First-principles data

r2SCAN run on Na3Ag2NiO4 (No. 31) finished: largest on-site spin moment = 1.870 Bohr magnetons